crystal; symmetry; system; method; remark; result
Al1 Cl3; C2/m, #12; electrons in the conduction band; HSE06 + spin-orbit coupling; -; "thermopower S with 1e+18 carriers/cm³ at 900 K -727 uV/K; thermopower S with 1e+19 carriers/cm³ at 900 K -529 uV/K; thermopower S with 1e+20 carriers/cm³ at 900 K -333 uV/K; thermopower S with 1e+21 carriers/cm³ at 900 K -151 uV/K"
H1 Li1 O4 S1; P21/c, #14; electrons in the conduction band; r²SCAN + spin-orbit coupling; -; "thermopower S with 1e+18 carriers/cm³ at 900 K -573 uV/K; thermopower S with 1e+19 carriers/cm³ at 900 K -375 uV/K; thermopower S with 1e+20 carriers/cm³ at 900 K -188 uV/K"
Sn4Te3Se; Cmmm; holes; r²SCAN + spin-orbit coupling; The undoped crystal's own electrons and holes change the coefficient by 10 μV/K or more up to 10¹⁹ per cm³ at 300 K, up to 10¹⁹ at 600 K and up to 10²⁰ at 900 K, and the second set's often at heavier doping and lower temperature too. Those values, of which some even have their sign reversed, hang on the overlap, and on giving electrons and holes the same relaxation time. r2SCAN can close a real gap. HSE06 gives these bands no gap; "thermopower S with 1e+18 carriers/cm³ at 900 K 57 uV/K; thermopower S with 1e+19 carriers/cm³ at 900 K 80 uV/K; thermopower S with 1e+20 carriers/cm³ at 900 K 175 uV/K; thermopower S with 1e+21 carriers/cm³ at 900 K 89 uV/K"
Cd1 Te1; -; electrons in the conduction band; r²SCAN + spin-orbit coupling; -; "thermopower S with 1e+18 carriers/cm³ at 900 K -341 uV/K; thermopower S with 1e+19 carriers/cm³ at 900 K -164 uV/K"
Ag1 Cu1 Se4 Sn1 Zn1; I-4, #82; p-type conduction; r²SCAN + spin-orbit coupling; The undoped crystal's own electrons and holes change the coefficient by 10 μV/K or more up to 10¹⁸ per cm³ at 300 K, up to 10¹⁹ at 600 K and up to 10²⁰ at 900 K, and the second set's often at heavier doping and lower temperature too. Those values, of which some even have their sign reversed, hang on the gap, and on giving electrons and holes the same relaxation time. r2SCAN usually makes a gap too narrow. HSE06 gives these bands a gap of 0.75 eV; "thermopower S with 1e+18 carriers/cm³ at 900 K -82 uV/K; thermopower S with 1e+19 carriers/cm³ at 900 K -16 uV/K; thermopower S with 1e+20 carriers/cm³ at 900 K 269 uV/K; thermopower S with 1e+21 carriers/cm³ at 900 K 157 uV/K"
Mg1 O7 P2 Sr1; P21/c, #14; p-type conduction; r²SCAN + spin-orbit coupling; The holes are so heavy that they may hop rather than move in bands, which the calculation assumes; "thermopower S with 1e+18 carriers/cm³ at 900 K 840 uV/K; thermopower S with 1e+19 carriers/cm³ at 900 K 641 uV/K; thermopower S with 1e+20 carriers/cm³ at 900 K 443 uV/K; thermopower S with 1e+21 carriers/cm³ at 900 K 243 uV/K"
As4 Be2 Si1 Sn1; I-4, #82; p-type conduction; r²SCAN + spin-orbit coupling; The undoped crystal's own electrons and holes change the coefficient by 10 μV/K or more up to 10¹⁸ per cm³ at 900 K, and the second set's often at heavier doping and lower temperature too. Those values hang on the gap, and on giving electrons and holes the same relaxation time. r2SCAN usually makes a gap too narrow. HSE06 gives these bands a gap of 1.20 eV; "thermopower S with 1e+18 carriers/cm³ at 900 K 569 uV/K; thermopower S with 1e+19 carriers/cm³ at 900 K 414 uV/K; thermopower S with 1e+20 carriers/cm³ at 900 K 235 uV/K; thermopower S with 1e+21 carriers/cm³ at 900 K 103 uV/K"
B6 O16 Si2 Sr3; P-1, #2; p-type conduction; r²SCAN + spin-orbit coupling; The holes are so heavy that they may hop rather than move in bands, which the calculation assumes; "thermopower S with 1e+18 carriers/cm³ at 900 K 830 uV/K; thermopower S with 1e+19 carriers/cm³ at 900 K 631 uV/K; thermopower S with 1e+20 carriers/cm³ at 900 K 433 uV/K; thermopower S with 1e+21 carriers/cm³ at 900 K 232 uV/K"
Ba1 O3 Sn2; C2/c, #15; electrons in the conduction band; HSE06 + spin-orbit coupling; -; "thermopower S with 1e+18 carriers/cm³ at 900 K -673 uV/K; thermopower S with 1e+19 carriers/cm³ at 900 K -474 uV/K; thermopower S with 1e+20 carriers/cm³ at 900 K -276 uV/K; thermopower S with 1e+21 carriers/cm³ at 900 K -84 uV/K"
As2 Ba1 Sr2; P-3m1, #164; p-type conduction; r²SCAN + spin-orbit coupling; -; "thermopower S with 1e+18 carriers/cm³ at 900 K 814 uV/K; thermopower S with 1e+19 carriers/cm³ at 900 K 618 uV/K; thermopower S with 1e+20 carriers/cm³ at 900 K 419 uV/K; thermopower S with 1e+21 carriers/cm³ at 900 K 220 uV/K"
Ba2 Ga2 Mg1 P4; C2/m, #12; electrons in the conduction band; r²SCAN + spin-orbit coupling; The undoped crystal's own electrons and holes change the coefficient by 10 μV/K or more up to 10¹⁸ per cm³ at 600 K and up to 10¹⁹ at 900 K, and the second set's often at heavier doping and lower temperature too. Those values hang on the gap, and on giving electrons and holes the same relaxation time. r2SCAN usually makes a gap too narrow. HSE06 gives these bands a gap of 0.91 eV; "thermopower S with 1e+18 carriers/cm³ at 900 K -89 uV/K; thermopower S with 1e+19 carriers/cm³ at 900 K -226 uV/K; thermopower S with 1e+20 carriers/cm³ at 900 K -260 uV/K; thermopower S with 1e+21 carriers/cm³ at 900 K -69 uV/K"
F1 O3 Tc1; P21/c, #14; p-type conduction; HSE06 + spin-orbit coupling; The holes are so heavy that they may hop rather than move in bands, which the calculation assumes; "thermopower S with 1e+18 carriers/cm³ at 900 K 852 uV/K; thermopower S with 1e+19 carriers/cm³ at 900 K 653 uV/K; thermopower S with 1e+20 carriers/cm³ at 900 K 455 uV/K; thermopower S with 1e+21 carriers/cm³ at 900 K 256 uV/K"
As1 Ir1 Se1; Pca21, #29; electrons in the conduction band; HSE06 + spin-orbit coupling; -; "thermopower S with 1e+18 carriers/cm³ at 900 K -614 uV/K; thermopower S with 1e+19 carriers/cm³ at 900 K -417 uV/K; thermopower S with 1e+20 carriers/cm³ at 900 K -234 uV/K; thermopower S with 1e+21 carriers/cm³ at 900 K -130 uV/K"
NaBa4CuO4(CO3)2; I-42m; electrons; HSE06 + spin-orbit coupling; -; "thermopower S with 1e+18 carriers/cm³ at 900 K -672 uV/K; thermopower S with 1e+19 carriers/cm³ at 900 K -474 uV/K; thermopower S with 1e+20 carriers/cm³ at 900 K -275 uV/K; thermopower S with 1e+21 carriers/cm³ at 900 K -82 uV/K"
Nb3 O24 Y11; P1, #1; electrons in the conduction band; r²SCAN + spin-orbit coupling; The electrons are so heavy that they may hop rather than move in bands, which the calculation assumes; "thermopower S with 1e+18 carriers/cm³ at 900 K -761 uV/K; thermopower S with 1e+19 carriers/cm³ at 900 K -562 uV/K; thermopower S with 1e+20 carriers/cm³ at 900 K -364 uV/K; thermopower S with 1e+21 carriers/cm³ at 900 K -162 uV/K"
Ag2 Se3 Te1 Y2; Cm, #8; p-type conduction; r²SCAN + spin-orbit coupling; -; "thermopower S with 1e+18 carriers/cm³ at 900 K 555 uV/K; thermopower S with 1e+19 carriers/cm³ at 900 K 365 uV/K; thermopower S with 1e+20 carriers/cm³ at 900 K 190 uV/K; thermopower S with 1e+21 carriers/cm³ at 900 K 110 uV/K"
Hf1 Ni3; R-3m, #166; p-type conduction; r²SCAN + spin-orbit coupling; The undoped crystal's own electrons and holes change the coefficient by 10 μV/K or more up to 10²¹ per cm³ at 300 K, up to 10²¹ at 600 K and up to 10²¹ at 900 K, and the second set's often at heavier doping and lower temperature too. Those values, of which some even have their sign reversed, hang on the overlap, and on giving electrons and holes the same relaxation time. HSE06 gives these bands no gap; "thermopower S with 1e+18 carriers/cm³ at 900 K -5 uV/K; thermopower S with 1e+19 carriers/cm³ at 900 K -5 uV/K; thermopower S with 1e+20 carriers/cm³ at 900 K -4 uV/K; thermopower S with 1e+21 carriers/cm³ at 900 K 10 uV/K"
O6 Rh1 Sr3 Y1; R-3c, #167; p-type conduction; HSE06 + spin-orbit coupling; The holes are so heavy that they may hop rather than move in bands, which the calculation assumes; "thermopower S with 1e+18 carriers/cm³ at 900 K 836 uV/K; thermopower S with 1e+19 carriers/cm³ at 900 K 638 uV/K; thermopower S with 1e+20 carriers/cm³ at 900 K 439 uV/K; thermopower S with 1e+21 carriers/cm³ at 900 K 241 uV/K"
MgZnSe2; P3m1; electrons; r²SCAN + spin-orbit coupling; -; "thermopower S with 1e+18 carriers/cm³ at 900 K -400 uV/K; thermopower S with 1e+19 carriers/cm³ at 900 K -215 uV/K; thermopower S with 1e+20 carriers/cm³ at 900 K -120 uV/K"
Li2 Nb4 O11; C2/m, #12; p-type conduction; HSE06 + spin-orbit coupling; The holes are so heavy that they may hop rather than move in bands, which the calculation assumes; "thermopower S with 1e+18 carriers/cm³ at 900 K 802 uV/K; thermopower S with 1e+19 carriers/cm³ at 900 K 604 uV/K; thermopower S with 1e+20 carriers/cm³ at 900 K 405 uV/K; thermopower S with 1e+21 carriers/cm³ at 900 K 206 uV/K"
Al1 Cu1 Ge1 Se4; I-4, #82; p-type conduction; HSE06 + spin-orbit coupling; -; "thermopower S with 1e+18 carriers/cm³ at 900 K 756 uV/K; thermopower S with 1e+19 carriers/cm³ at 900 K 558 uV/K; thermopower S with 1e+20 carriers/cm³ at 900 K 362 uV/K; thermopower S with 1e+21 carriers/cm³ at 900 K 182 uV/K"
Ca5 Si3; I4/mcm, #140; electrons in the conduction band; r²SCAN + spin-orbit coupling; The undoped crystal's own electrons and holes change the coefficient by 10 μV/K or more up to 10²⁰ per cm³ at 300 K, up to 10²⁰ at 600 K and up to 10²¹ at 900 K, and the second set's often at heavier doping and lower temperature too. Those values, of which some even have their sign reversed, hang on the overlap, and on giving electrons and holes the same relaxation time. r2SCAN can close a real gap. HSE06 gives these bands no gap; "thermopower S with 1e+18 carriers/cm³ at 900 K -33 uV/K; thermopower S with 1e+19 carriers/cm³ at 900 K -33 uV/K; thermopower S with 1e+20 carriers/cm³ at 900 K -38 uV/K; thermopower S with 1e+21 carriers/cm³ at 900 K -59 uV/K"
As2 Cd2 Sr1; P-3m1, #164; p-type conduction; HSE06 + spin-orbit coupling; -; "thermopower S with 1e+18 carriers/cm³ at 900 K 558 uV/K; thermopower S with 1e+19 carriers/cm³ at 900 K 393 uV/K; thermopower S with 1e+20 carriers/cm³ at 900 K 213 uV/K; thermopower S with 1e+21 carriers/cm³ at 900 K 90 uV/K"
Ca4 N4 Ti1; P-1, #2; electrons in the conduction band; HSE06 + spin-orbit coupling; -; "thermopower S with 1e+18 carriers/cm³ at 900 K -562 uV/K; thermopower S with 1e+19 carriers/cm³ at 900 K -365 uV/K; thermopower S with 1e+20 carriers/cm³ at 900 K -181 uV/K; thermopower S with 1e+21 carriers/cm³ at 900 K -67 uV/K"
CsSnPS4; Pnma; electrons; r²SCAN + spin-orbit coupling; -; "thermopower S with 1e+18 carriers/cm³ at 900 K -710 uV/K; thermopower S with 1e+19 carriers/cm³ at 900 K -512 uV/K; thermopower S with 1e+20 carriers/cm³ at 900 K -314 uV/K; thermopower S with 1e+21 carriers/cm³ at 900 K -120 uV/K"
La1 O12 Sc4 Y3; Pm, #6; p-type conduction; HSE06 + spin-orbit coupling; -; "thermopower S with 1e+18 carriers/cm³ at 900 K 800 uV/K; thermopower S with 1e+19 carriers/cm³ at 900 K 602 uV/K; thermopower S with 1e+20 carriers/cm³ at 900 K 405 uV/K; thermopower S with 1e+21 carriers/cm³ at 900 K 216 uV/K"
C8H8Cl2N4Zn; Ccce; holes; r²SCAN + spin-orbit coupling; -; "thermopower S with 1e+18 carriers/cm³ at 900 K 762 uV/K; thermopower S with 1e+19 carriers/cm³ at 900 K 564 uV/K; thermopower S with 1e+20 carriers/cm³ at 900 K 366 uV/K; thermopower S with 1e+21 carriers/cm³ at 900 K 166 uV/K"
BaSrPdO3; C2/m; electrons; HSE06 + spin-orbit coupling; -; "thermopower S with 1e+18 carriers/cm³ at 900 K -702 uV/K; thermopower S with 1e+19 carriers/cm³ at 900 K -504 uV/K; thermopower S with 1e+20 carriers/cm³ at 900 K -306 uV/K; thermopower S with 1e+21 carriers/cm³ at 900 K -115 uV/K"
β-SrSi2; I41/amd, #141; p-type conduction; r²SCAN + spin-orbit coupling; The undoped crystal's own electrons and holes change the coefficient by 10 μV/K or more up to 10²¹ per cm³ at 300 K, up to 10²¹ at 600 K and up to 10²¹ at 900 K, and the second set's often at heavier doping and lower temperature too. Those values, of which some even have their sign reversed, hang on the overlap, and on giving electrons and holes the same relaxation time. r2SCAN can close a real gap. HSE06 gives these bands no gap; "thermopower S with 1e+18 carriers/cm³ at 900 K -3 uV/K; thermopower S with 1e+19 carriers/cm³ at 900 K -3 uV/K; thermopower S with 1e+20 carriers/cm³ at 900 K -2 uV/K; thermopower S with 1e+21 carriers/cm³ at 900 K -1 uV/K"
Be1 P2; P21/c, #14; p-type conduction; HSE06 + spin-orbit coupling; -; "thermopower S with 1e+18 carriers/cm³ at 900 K 643 uV/K; thermopower S with 1e+19 carriers/cm³ at 900 K 445 uV/K; thermopower S with 1e+20 carriers/cm³ at 900 K 250 uV/K; thermopower S with 1e+21 carriers/cm³ at 900 K 90 uV/K"
Hf1 O5 Si1 Sr1; C2/c, #15; p-type conduction; HSE06 + spin-orbit coupling; -; "thermopower S with 1e+18 carriers/cm³ at 900 K 798 uV/K; thermopower S with 1e+19 carriers/cm³ at 900 K 600 uV/K; thermopower S with 1e+20 carriers/cm³ at 900 K 402 uV/K; thermopower S with 1e+21 carriers/cm³ at 900 K 203 uV/K"
In1 La1 O6 Te1; P-31c, #163; p-type conduction; HSE06 + spin-orbit coupling; The holes are so heavy that they may hop rather than move in bands, which the calculation assumes; "thermopower S with 1e+18 carriers/cm³ at 900 K 883 uV/K; thermopower S with 1e+19 carriers/cm³ at 900 K 685 uV/K; thermopower S with 1e+20 carriers/cm³ at 900 K 486 uV/K; thermopower S with 1e+21 carriers/cm³ at 900 K 288 uV/K"